Calculated properties

Task: estimate the LDA result for LaN2 [Fm-3m, no. 225].
Answer: electronic density of states near the Fermi level (within about 0.2 eV) 1.416 states/eV per atom and ⟨vF⟩ 2.995 10⁵ m/s

Task: estimate the LDA result for Ga3NAsSb [Imm2, no. 44].
Answer: electronic density of states near the Fermi level (within about 0.2 eV) 0.194 states/eV per atom

Task: estimate the BEEF-vdW result for the (0 1 0) Pt6Ge3Si surface [Amm2, no. 38] (7.0 Å film).
Answer: electronic density of states near the Fermi level (within about 0.2 eV) 0.487 states/eV per atom

Q: What does r2SCAN+SOC give for the (11-20) Ti4AuC2As surface [P-6m2, no. 187] (7.7 Å film)?
A: The electronic density of states near the Fermi level (within about 0.2 eV) is 0.579 states/eV per atom.

Q: What does r2SCAN+SOC give for the (100) surface of V3Ga2 [P4/mbm] (9.8 Å film)?
A: The electronic density of states near the Fermi level (within about 0.2 eV) is 0.820 states/eV per atom.

Task: estimate the HSE06 result for the (1 1 0) PdAuIn2 surface [Fm-3m, no. 225] (7.0 Å film).
Answer: electronic density of states near the Fermi level (within about 0.2 eV) 0.251 states/eV per atom

Task: estimate the HSE06+D3(BJ) result for PdSnSe3 [P21/m, no. 11].
Answer: electronic density of states near the Fermi level (within about 0.2 eV) 0.288 states/eV per atom

Q: What does MS-PBEl give for a (001)-oriented slab of WCr (about 12 Å thick)?
A: The electronic density of states near the Fermi level (within about 0.2 eV) is 0.981 states/eV per atom.

Task: estimate the r2SCAN result for the (110) surface of Zr4In2N [I41/amd] (7.8 Å film).
Answer: electronic density of states near the Fermi level (within about 0.2 eV) 0.884 states/eV per atom

Task: estimate the r2SCAN result for the (1 0 0) Co5Pt2 surface [C2/m, no. 12] (8.0 Å film).
Answer: electronic density of states near the Fermi level (within about 0.2 eV) 0.703 states/eV per atom and maximum atom-resolved spin moment 2.179 Bohr magnetons

Task: estimate the EV93 result for BaRuPF [P4/nmm].
Answer: electronic density of states near the Fermi level (within about 0.2 eV) 0.270 states/eV per atom

Task: estimate the HSE06 result for the (1 1 0) ZrRuRhGa surface [F-43m, no. 216] (11.0 Å film).
Answer: electronic density of states near the Fermi level (within about 0.2 eV) 0.330 states/eV per atom

Task: estimate the LDA result for the (10-10) Fe2CoNi3 surface [P-3m1, no. 164] (8.5 Å film).
Answer: electronic density of states near the Fermi level (within about 0.2 eV) 1.207 states/eV per atom, DOS spin polarization near EF -61.19 % and maximum atom-resolved spin moment 2.751 Bohr magnetons

Q: What does WC give for a (10-11)-oriented slab of LaZn2As2 (about 10 Å thick (on the ordered crystal's own axes), with Li for the outermost Zn)?
A: The electronic density of states near the Fermi level (within about 0.2 eV) is 0.191 states/eV per atom.

Task: estimate the HISS result for the (0001) face of Ir (iridium) [P63/mmc, no. 194] (15.5 Å film).
Answer: electronic density of states near the Fermi level (within about 0.2 eV) 0.987 states/eV per atom

Q: What does PBEsol give for the (100) surface of RbO2F2 [C2/m] (6.7 Å film)?
A: The electronic density of states near the Fermi level (within about 0.2 eV) is 0.238 states/eV per atom.

Task: estimate the MVS result for the (0 0 1) face of NpS (neptunium monosulfide) [Fm-3m, no. 225] (5.4 Å film).
Answer: electronic density of states near the Fermi level (within about 0.2 eV) 0.354 states/eV per atom, DOS spin polarization near EF -14.46 % and maximum atom-resolved spin moment 3.911 Bohr magnetons

Q: What does MVS give for ScAlGe [Cmcm]?
A: The electronic density of states near the Fermi level (within about 0.2 eV) is 0.258 states/eV per atom.

Q: What does optB88-vdW give for a (110)-oriented slab of BaSr2Zn (about 8 Å thick (on the ordered crystal's own axes), with La for the outermost Ba)?
A: The electronic density of states near the Fermi level (within about 0.2 eV) is 1.175 states/eV per atom.

Q: What does HSE06 give for CoGa2Al6 [P-62m, no. 189]?
A: The electronic density of states near the Fermi level (within about 0.2 eV) is 0.207 states/eV per atom.

Task: estimate the HSE06 result for a (10-10)-oriented slab of Zr3RhCo2Ga3 (about 12 Å thick (on the ordered crystal's own axes), with Mn for the outermost Co) (remark: doubtful: the result may owe much to the strain of another method's geometry).
Answer: electronic density of states near the Fermi level (within about 0.2 eV) 0.445 states/eV per atom, DOS spin polarization near EF -8.39 % and maximum atom-resolved spin moment 3.176 Bohr magnetons

Task: estimate the PBEsol result for the (110) surface of V2Rh3 [Immm] (4.3 Å film).
Answer: electronic density of states near the Fermi level (within about 0.2 eV) 1.112 states/eV per atom

Q: What does HISS give for a (001)-oriented slab of YPt4Ge (about 14 Å thick (on the ordered crystal's own axes), with Lu for the outermost Y)?
A: The electronic density of states near the Fermi level (within about 0.2 eV) is 0.276 states/eV per atom.

Task: estimate the r2SCAN result for PdAuIn [R-3m, no. 166].
Answer: electronic density of states near the Fermi level (within about 0.2 eV) 0.397 states/eV per atom

Q: What does HSE06 give for the (11-20) LaFe2Si surface [R3m, no. 160] (7.8 Å film)?
A: The electronic density of states near the Fermi level (within about 0.2 eV) is 0.427 states/eV per atom, the DOS spin polarization near EF is -21.58 % and the maximum atom-resolved spin moment is 2.892 Bohr magnetons.

Task: estimate the r2SCAN result for the (1 1 0) V5RuFe4 surface [P4/mmm, no. 123] (8.1 Å film) (remark: doubtful).
Answer: electronic density of states near the Fermi level (within about 0.2 eV) 0.993 states/eV per atom, DOS spin polarization near EF -19.14 % and maximum atom-resolved spin moment 2.686 Bohr magnetons

Task: estimate the HSE06 result for the (0001) surface of TaSn2 [P6222] (4.9 Å film).
Answer: electronic density of states near the Fermi level (within about 0.2 eV) 0.590 states/eV per atom

Q: What does PBEsol give for the (11-20) surface of Co3CuAl2 [P3m1] (6.5 Å film)?
A: The electronic density of states near the Fermi level (within about 0.2 eV) is 0.926 states/eV per atom, the DOS spin polarization near EF is -42.44 % and the maximum atom-resolved spin moment is 1.513 Bohr magnetons.

Q: What does SCAN+rVV10 give for the (110) surface of TiFe2Rh [F-43m] (6.2 Å film) (remark: doubtful)?
A: The electronic density of states near the Fermi level (within about 0.2 eV) is 0.610 states/eV per atom, the DOS spin polarization near EF is -52.32 % and the maximum atom-resolved spin moment is 3.126 Bohr magnetons.

Q: What does HSE06 give for the (100) surface of NbRu3 [I4/mmm] (7.7 Å film)?
A: The electronic density of states near the Fermi level (within about 0.2 eV) is 0.745 states/eV per atom.

Q: What does r2SCAN give for the (10-11) surface of HfCo6Si6 [P6/mmm] (3.7 Å film)?
A: The electronic density of states near the Fermi level (within about 0.2 eV) is 0.850 states/eV per atom.

Task: estimate the PBEsol result for a (10-10) film of TiCoGe (about 10 Å thick (on the ordered crystal's own axes)).
Answer: electronic density of states near the Fermi level (within about 0.2 eV) 1.094 states/eV per atom